compound; functional; remark; result
Si–Ca–Ti–O glass (20.9 at.% Si, 14.1 at.% Ca, 3 at.% Ti and 62 at.% O); r2SCAN+rVV10; a learned potential made the glass; "constant-volume specific heat (harmonic approximation, 100 K) 0.286 J/(g K); constant-volume specific heat (harmonic approximation, 150 K) 0.438 J/(g K); constant-volume specific heat (harmonic approximation, 200 K) 0.557 J/(g K); constant-volume specific heat (harmonic approximation, 250 K) 0.651 J/(g K); constant-volume specific heat (harmonic approximation, 300 K) 0.726 J/(g K); constant-volume specific heat (harmonic approximation, 400 K) 0.834 J/(g K)"
glassy WZr; DFT (r2SCAN); a learned potential made the glass; "constant-volume specific heat (harmonic approximation, 500 K) 0.179 J/(g K); constant-volume specific heat (harmonic approximation, 600 K) 0.180 J/(g K)"
B–Ca–Si–Al–O glass (22.9 at.% B, 7.2 at.% Ca, 6.4 at.% Si, 3.6 at.% Al and 59.8 at.% O); r2SCAN+rVV10; a learned potential made the glass; "constant-volume specific heat (harmonic approximation, 100 K) 0.308 J/(g K); constant-volume specific heat (harmonic approximation, 150 K) 0.465 J/(g K); constant-volume specific heat (harmonic approximation, 200 K) 0.598 J/(g K); constant-volume specific heat (harmonic approximation, 250 K) 0.711 J/(g K); constant-volume specific heat (harmonic approximation, 300 K) 0.808 J/(g K); constant-volume specific heat (harmonic approximation, 400 K) 0.959 J/(g K)"
GeSbSe glass (atomic ratio Ge:Sb:Se = 18:17:65); r2SCAN+rVV10; a learned potential made the glass; "constant-volume specific heat (harmonic approximation, 100 K) 0.207 J/(g K); constant-volume specific heat (harmonic approximation, 150 K) 0.245 J/(g K); constant-volume specific heat (harmonic approximation, 200 K) 0.263 J/(g K); constant-volume specific heat (harmonic approximation, 250 K) 0.273 J/(g K); constant-volume specific heat (harmonic approximation, 300 K) 0.279 J/(g K); constant-volume specific heat (harmonic approximation, 400 K) 0.285 J/(g K)"
Al–Si–Ba–O–N glass (24.5 at.% Al, 14.8 at.% Si, 3 at.% Ba, 34.6 at.% O and 23.1 at.% N); r2SCAN+rVV10; a learned potential made the glass; "constant-volume specific heat (harmonic approximation, 500 K) 0.863 J/(g K); constant-volume specific heat (harmonic approximation, 600 K) 0.914 J/(g K)"
SiTeSe glass (atomic ratio Si:Te:Se = 17:70:13); r2SCAN+rVV10; a learned potential made the glass; "constant-volume specific heat (harmonic approximation, 500 K) 0.234 J/(g K); constant-volume specific heat (harmonic approximation, 600 K) 0.235 J/(g K)"
amorphous Hf68Nb17Si15 oxide; r2SCAN+rVV10; a learned potential made the glass; "constant-volume specific heat (harmonic approximation, 500 K) 0.385 J/(g K); constant-volume specific heat (harmonic approximation, 600 K) 0.400 J/(g K)"
Nb–Ba–Si–O glass (17.7 at.% Nb, 9 at.% Ba, 6.7 at.% Si and 66.6 at.% O); r2SCAN+rVV10; a learned potential made the glass; "constant-volume specific heat (harmonic approximation, 500 K) 0.526 J/(g K); constant-volume specific heat (harmonic approximation, 600 K) 0.546 J/(g K)"
Ta–Ti–O glass (22 at.% Ta, 7.7 at.% Ti and 70.3 at.% O); r2SCAN+rVV10; a learned potential made the glass; "constant-volume specific heat (harmonic approximation, 500 K) 0.401 J/(g K); constant-volume specific heat (harmonic approximation, 600 K) 0.416 J/(g K)"
amorphous Sb35As29S36; r2SCAN+rVV10; a learned potential made the glass; "constant-volume specific heat (harmonic approximation, 100 K) 0.217 J/(g K); constant-volume specific heat (harmonic approximation, 150 K) 0.264 J/(g K); constant-volume specific heat (harmonic approximation, 200 K) 0.288 J/(g K); constant-volume specific heat (harmonic approximation, 250 K) 0.301 J/(g K); constant-volume specific heat (harmonic approximation, 300 K) 0.309 J/(g K); constant-volume specific heat (harmonic approximation, 400 K) 0.317 J/(g K)"
Si–Te–O glass (24.7 at.% Si, 8.7 at.% Te and 66.7 at.% O); r2SCAN+rVV10; a learned potential made the glass; "constant-volume specific heat (harmonic approximation, 500 K) 0.706 J/(g K); constant-volume specific heat (harmonic approximation, 600 K) 0.746 J/(g K)"
amorphous Al55B26Si19 oxynitride with 5% N; r2SCAN+rVV10; a learned potential made the glass; "constant-volume specific heat (harmonic approximation, 100 K) 0.253 J/(g K); constant-volume specific heat (harmonic approximation, 150 K) 0.421 J/(g K); constant-volume specific heat (harmonic approximation, 200 K) 0.568 J/(g K); constant-volume specific heat (harmonic approximation, 250 K) 0.693 J/(g K); constant-volume specific heat (harmonic approximation, 300 K) 0.796 J/(g K); constant-volume specific heat (harmonic approximation, 400 K) 0.948 J/(g K)"
In–Zn–O glass (31.9 at.% In, 10.1 at.% Zn and 58 at.% O); r2SCAN+rVV10; a learned potential made the glass; "constant-volume specific heat (harmonic approximation, 100 K) 0.176 J/(g K); constant-volume specific heat (harmonic approximation, 150 K) 0.253 J/(g K); constant-volume specific heat (harmonic approximation, 200 K) 0.311 J/(g K); constant-volume specific heat (harmonic approximation, 250 K) 0.352 J/(g K); constant-volume specific heat (harmonic approximation, 300 K) 0.381 J/(g K); constant-volume specific heat (harmonic approximation, 400 K) 0.416 J/(g K)"
SiC:H glass (63 at.% Si, 23 at.% C and 14 at.% H, 2.222 g/cm3); r2SCAN+rVV10; a learned potential made the glass; "constant-volume specific heat (harmonic approximation, 100 K) 0.252 J/(g K); constant-volume specific heat (harmonic approximation, 150 K) 0.431 J/(g K); constant-volume specific heat (harmonic approximation, 200 K) 0.581 J/(g K); constant-volume specific heat (harmonic approximation, 250 K) 0.699 J/(g K); constant-volume specific heat (harmonic approximation, 300 K) 0.790 J/(g K); constant-volume specific heat (harmonic approximation, 400 K) 0.913 J/(g K)"
Al–Hf–Si–O–N glass (25.1 at.% Al, 11.7 at.% Hf, 5 at.% Si, 32.6 at.% O and 25.6 at.% N); r2SCAN+rVV10; a learned potential made the glass; "constant-volume specific heat (harmonic approximation, 500 K) 0.555 J/(g K); constant-volume specific heat (harmonic approximation, 600 K) 0.583 J/(g K)"
GeSbTe glass (atomic ratio Ge:Sb:Te = 25:20:55); r2SCAN+rVV10; a learned potential made the glass; "constant-volume specific heat (harmonic approximation, 100 K) 0.180 J/(g K); constant-volume specific heat (harmonic approximation, 150 K) 0.200 J/(g K); constant-volume specific heat (harmonic approximation, 200 K) 0.209 J/(g K); constant-volume specific heat (harmonic approximation, 250 K) 0.213 J/(g K); constant-volume specific heat (harmonic approximation, 300 K) 0.216 J/(g K); constant-volume specific heat (harmonic approximation, 400 K) 0.218 J/(g K)"
SbTeSe glass (atomic ratio Sb:Te:Se = 20:43:37); r2SCAN+rVV10; a learned potential made the glass; "constant-volume specific heat (harmonic approximation, 100 K) 0.187 J/(g K); constant-volume specific heat (harmonic approximation, 150 K) 0.208 J/(g K); constant-volume specific heat (harmonic approximation, 200 K) 0.217 J/(g K); constant-volume specific heat (harmonic approximation, 250 K) 0.221 J/(g K); constant-volume specific heat (harmonic approximation, 300 K) 0.224 J/(g K); constant-volume specific heat (harmonic approximation, 400 K) 0.226 J/(g K)"
SiB2.364C4.909N0.818 glass (2.165 g/cm3); r2SCAN+rVV10; a learned potential made the glass; "constant-volume specific heat (harmonic approximation, 100 K) 0.182 J/(g K); constant-volume specific heat (harmonic approximation, 150 K) 0.355 J/(g K); constant-volume specific heat (harmonic approximation, 200 K) 0.532 J/(g K); constant-volume specific heat (harmonic approximation, 250 K) 0.700 J/(g K); constant-volume specific heat (harmonic approximation, 300 K) 0.850 J/(g K); constant-volume specific heat (harmonic approximation, 400 K) 1.09 J/(g K)"
amorphous Fe58B35Co7; DFT (r2SCAN); a learned potential made the glass; "constant-volume specific heat (harmonic approximation, 100 K) 0.221 J/(g K); constant-volume specific heat (harmonic approximation, 150 K) 0.335 J/(g K); constant-volume specific heat (harmonic approximation, 200 K) 0.412 J/(g K); constant-volume specific heat (harmonic approximation, 250 K) 0.464 J/(g K); constant-volume specific heat (harmonic approximation, 300 K) 0.500 J/(g K); constant-volume specific heat (harmonic approximation, 400 K) 0.544 J/(g K)"
glassy Ti3Al; DFT (r2SCAN); "a learned potential made the glass; some cells are partly ordered"; "constant-volume specific heat (harmonic approximation, 100 K) 0.297 J/(g K); constant-volume specific heat (harmonic approximation, 150 K) 0.414 J/(g K); constant-volume specific heat (harmonic approximation, 200 K) 0.476 J/(g K); constant-volume specific heat (harmonic approximation, 250 K) 0.510 J/(g K); constant-volume specific heat (harmonic approximation, 300 K) 0.531 J/(g K); constant-volume specific heat (harmonic approximation, 400 K) 0.553 J/(g K)"
glassy WB (atomic ratio W:B = 67:33); DFT (r2SCAN); a learned potential made the glass; "constant-volume specific heat (harmonic approximation, 100 K) 0.0966 J/(g K); constant-volume specific heat (harmonic approximation, 150 K) 0.123 J/(g K); constant-volume specific heat (harmonic approximation, 200 K) 0.141 J/(g K); constant-volume specific heat (harmonic approximation, 250 K) 0.154 J/(g K); constant-volume specific heat (harmonic approximation, 300 K) 0.164 J/(g K); constant-volume specific heat (harmonic approximation, 400 K) 0.175 J/(g K)"
La–Nb–Ba–O glass (17.8 at.% La, 13.2 at.% Nb, 4.6 at.% Ba and 64.3 at.% O); r2SCAN+rVV10; a learned potential made the glass; "constant-volume specific heat (harmonic approximation, 100 K) 0.183 J/(g K); constant-volume specific heat (harmonic approximation, 150 K) 0.256 J/(g K); constant-volume specific heat (harmonic approximation, 200 K) 0.309 J/(g K); constant-volume specific heat (harmonic approximation, 250 K) 0.346 J/(g K); constant-volume specific heat (harmonic approximation, 300 K) 0.372 J/(g K); constant-volume specific heat (harmonic approximation, 400 K) 0.406 J/(g K)"
glassy FeCoB (atomic ratio Fe:Co:B = 63:19:18); DFT (r2SCAN); a learned potential made the glass; "constant-volume specific heat (harmonic approximation, 500 K) 0.490 J/(g K); constant-volume specific heat (harmonic approximation, 600 K) 0.498 J/(g K)"
GeAsSe glass (atomic ratio Ge:As:Se = 30:21:49); r2SCAN+rVV10; a learned potential made the glass; "constant-volume specific heat (harmonic approximation, 100 K) 0.220 J/(g K); constant-volume specific heat (harmonic approximation, 150 K) 0.267 J/(g K); constant-volume specific heat (harmonic approximation, 200 K) 0.290 J/(g K); constant-volume specific heat (harmonic approximation, 250 K) 0.302 J/(g K); constant-volume specific heat (harmonic approximation, 300 K) 0.309 J/(g K); constant-volume specific heat (harmonic approximation, 400 K) 0.317 J/(g K)"